wurtzite AlAs (P63mc), temperature: 300, bands: hse06, carriers: holes, doping: 19 by perturbation theory (r²SCAN) → high-frequency dielectric constant ε_∞ used in the AMSET calculation 8.2
NaSrScBr6 (P-31c), temperature: 300 by DFT-r2SCAN → largest principal value of the r2SCAN BTE lattice thermal conductivity tensor at 300 K 0.68 W/m·K, mean κ_lat at 300 K with no phonon–isotope scattering (r2SCAN phonon BTE) 0.66 W/m·K, r2SCAN BTE 4ph share of heat-carrying phonon scattering at T = 300 K 20.2 %, phonon mean-free-path at a normalised accumulated thermal conductivity of 0.5 at 300 K (Peierls–Boltzmann equation, r²SCAN) 5.0 nm, aa component of the lattice thermal conductivity tensor at 300 K (BTE with r2SCAN force constants) 0.65 W/m·K, component of the lattice thermal conductivity tensor along b at 300 K (DFT-r2SCAN, BTE) 0.65 W/m·K
Th5Sn3B (P63/mcm) by DFT-PBEsol → total magnetic moment per atom 0.00 μB per atom
monoclinic Na2SnS3 (C2/m, no. 12) by r²SCAN with the gap of HSE06, with independent particles → film extinction coefficient at 193 nm 2.01, film RI at 193 nm 2.83